Computed values

Crystal  Space group  Method  Remark  Refractive index  Birefringence  lab value
zinc-blende GaAs  F-43m  r2SCANh  of the electrons alone, at long wavelengths  3.28  0.000  refractive index = 3.4 (at 1360 nm)
zinc-blende AlAs  F-43m  RPBE  of the electrons alone, at long wavelengths  3.07  0.000  refractive index = 3.178 (zincblende, 300 K)
beta-Mg$_2$Si  -  revPBE+D3  of the electrons alone, at long wavelengths  3.78  0.000  refractive index = 3.65
α-B$_3$BiO$_6$  C2  HSE06+D3  of the electrons alone, at long wavelengths  1.80  0.159  refractive index = 1.784 (single crystal, at 1064 nm, middle principal value, 298 K)